Simulation summary

The reaction Cl* + H* → HCl(g) (recombinative desorption; both atoms leave one Ge atom) with both atoms from the first of two neighbouring top atoms that aren't dimerised (GeH-Cl and GeH-H) on otherwise H-terminated Si(001)-(2×1) (lateral cell area of 2.36 nm²) was studied in transition-state theory on RPBE//r2SCAN+rVV10 (remark: r2SCAN+rVV10 missed its lab check on barriers), where its log10 k (k in s⁻¹) at 400 °C equals 2.3, its log10 k (k in s⁻¹) at 600 °C equals 4.9, its log10 k (k in s⁻¹) at 800 °C equals 6.6 and its log10 k (k in s⁻¹) at 1000 °C equals 7.8.

Within transition-state theory on HSE06-D3(BJ)//r2SCAN+rVV10, the reaction O-GaMe2* + O3 → O-GaMe(CH2-OOOH)* (oxidant's insertion; following O-H* + GaMe3 → O-GaMe2* + CH4; the grafted Ga is bonded to one O and one OH of the surface) on α-cristobalite SiO2(101) with 4.9 single silanols per nm² (1.63 nm² cell) (remark: not checked against measurements; an electron probably moves on adsorption; one determinant describes ozone poorly; the surface has already gained unpaired spins) is found to have a log10 of the surface reaction rate constant in s⁻¹, starting from the adsorbed state, at 100 °C of 2.7, a log10 of the surface reaction rate constant in s⁻¹, starting from the adsorbed state, at 200 °C of 4.6, a log10 of the surface reaction rate constant in s⁻¹, starting from the adsorbed state, at 300 °C of 5.9 and a log10 of the surface reaction rate constant in s⁻¹, starting from the adsorbed state, at 400 °C of 6.8.

The reaction CH3* + H* → CH4(g) (recombinative desorption) at the two atoms of the upper terrace's last dimer (Si-CH3 and Ge-H) on otherwise clean Si(001)-2×1 with rebonded SB steps (4.73 nm² cell) was studied in transition-state theory on r2SCAN+rVV10 (remark: this method missed its lab check on barriers; a structure isn't fully relaxed; the steps were kept buckled, though a level form with spins is lower in some methods), where its log10 k (k in s⁻¹) at 400 °C equals -4.7, its log10 k (k in s⁻¹) at 600 °C equals -0.5, its log10 k (k in s⁻¹) at 800 °C equals 2.1 and its log10 k (k in s⁻¹) at 1000 °C equals 3.9.